formula & space group & system & functional & remark & result \\
\hline
HfInRu₂ & No. 123 & - & r2SCAN meta-GGA & - & DOS near EF (about ±0.4 eV) 0.628 states/eV per atom \\
BaPdGa6 & P4/mmm & In substituting for Pd, 1 in 4 & GGA-PBEsol & - & DOS near EF (about ±0.4 eV) 0.305 states/eV per atom \\
Bi₂NiO₈Pt & No. 10 & tin on the bismuth site (Sn_Bi), 1 out of 4 & LDA+U & - & DOS near EF (about ±0.4 eV) 0.369 states/eV per atom; spin polarization ratio near the Fermi energy 1.79 %; net spin magnetization integrated over the cell 4.388 μ_B; maximum spin magnetic moment on a single atom 1.729 μ_B \\
Ag5Cu4 & P-3m1 & - & TM & - & DOS near EF (about ±0.4 eV) 0.293 states/eV per atom \\
Ca₄GaSb & No. 123 & neutral antisite gallium on the antimony sublattice (Ga_Sb), 24 atoms per supercell & r²SCAN+SOC & - & DOS near EF (about ±0.4 eV) 0.612 states/eV per atom \\
Co₈Ti & No. 139 & - & r²SCAN+rVV10 & doubtful & DOS near EF (about ±0.4 eV) 0.781 states/eV per atom; spin polarization ratio near the Fermi energy -64.33 %; maximum spin magnetic moment on a single atom 1.784 μ_B \\
PdS₈V₄ & No. 119 & - & HSE06 hybrid DFT & - & DOS near EF (about ±0.4 eV) 0.614 states/eV per atom \\
CrFeY₂ & No. 160 & - & mBEEF & - & DOS near EF (about ±0.4 eV) 1.025 states/eV per atom \\